Calculated properties

Within r²SCAN, AuAgIn2 [P3m1] (remark: doubtful) is found to have a mean Fermi velocity of 8.266 10⁵ m/s. Cu3Au-type PtCu₃ ((110) biaxial strain, ε = +1%) was studied in PBEsol (remark: doubtful), where its mean Fermi velocity equals 5.012 10⁵ m/s. TaCo [Pm3̄m] was studied in PBEsol (remark: not the ground state), where its mean Fermi velocity equals 2.526 10⁵ m/s, its spin polarisation near the Fermi level equals -8.27 %, its largest spin moment on one atom equals 1.296 μB, its magnetocrystalline anisotropy (positive for an easy axis) equals 0.000 meV/atom, its magnetocrystalline anisotropy per volume (positive for an easy axis) equals 0.000 MJ/m³ and its orbital moment of the most magnetic element equals 0.104 μB. CoPtNi2 [P4/mmm] was studied in v2-sregTM (remark: doubtful), where its mean Fermi velocity equals 3.008 10⁵ m/s.